Calculated properties

When Ag2HfIn(1 1 0) (Fm-3m, #225) is calculated with r²SCAN, the electron work function is 4.56 eV.
When Ni2O4Zn (I41/a, #88) is calculated with r²SCAN, the net magnetization is 0.29 Bohr magnetons per atom.